First-principles data

Within r2SCAN, Pt14FeV (P4/mmm) is found to have a cell volume per atom of 15.0 Å³ per atom.

La2PdAu3 (Pmm2) was studied in r2SCAN, where its cell volume per atom equals 24.0 Å³ per atom.